Simulation summary

When an O atom (bonded to 4 In; 3.27 Å from the defect) at interstitial H (charge -1; as a hydroxyl; nearest metals Ga at 2.5 Å, In at 2.6 Å, In at 2.8 Å, In at 2.9 Å and In at 3.0 Å) in amorphous oxide of In and Ga in the atomic ratio 1:1 is calculated with r2SCAN (remark: such values missed their lab check; a learned potential made the glass; metals trap two of the electrons, and in HSE06 such forms are almost never as stable as charge +1; includes a lasting rearrangement of the glass), the ¹⁷O quadrupole coupling constant (C_Q) is 2.28 MHz and the electric-field-gradient (EFG) asymmetry η is 0.18.
We ran transition-state theory on rev-vdW-DF2//r²SCAN+rVV10 on the reaction [C4H9S]* + MoO2Cl2 → Cl* + [C4H9S]MoO2Cl at a full inhibitor layer of butanethiol (bound by BuSH + OH* → C4H9S* + H2O; 5.2 per nm²), less one molecule per cell, on OH-terminated amorphous InGaZnO4 (6.9 OH nm⁻²) (1.16 nm² cell, gas at 10 Pa) (remark: not checked against measurements; an unconfirmed saddle; one patch of a glass that a learned potential made; the separated products may be too high; the slab has a lower form; with estimated vibrations) and found that its lg(r_net / s⁻¹) per site, competing pathways excluded, T = 250 °C is 1.7, its lg(r_net / s⁻¹) per site, competing pathways excluded, T = 400 °C is 1.3 and its lg(r_net / s⁻¹) per site, competing pathways excluded, T = 550 °C is 1.1.